Calculated properties

Calculations on AgHSe (Aem2) (+2% biaxial strain in the (100) plane) with HSE06+D3(BJ) (remark: doubtful: it relaxed to a cell whose proportions differ from the given one's by over 8%) yield a lowest optical phonon at the zone centre (negative if imaginary) of 43.07 cm⁻¹.

Calculations on K2Ag2TiSe4 (C222) with DFT (r2SCAN) yield a volume of 28 Å³ per atom.